First-principles data

Q: What does r²SCAN give for ThP2N4 in C2, no. 5?
A: The ΔHf is -0.95 eV/atom.